formula	symmetry	method	bulk modulus B [GPa]
Nb$_{2}$CuAl$_{3}$	R$\bar{3}$m	DFT-r2SCAN	163
Tb(NO$_{3}$)$_{3}$	P2$_{1}$/c	r2SCAN+rVV10	28